| Compound | Functional | Longitudinal speed of sound in a polycrystal [km/s] | Transverse speed of sound in a polycrystal [km/s] | Elastic Debye temperature [K] |
|---|---|---|---|---|
| B32 LiGa | PBEsol | 4.555 | 2.708 | 365.6 |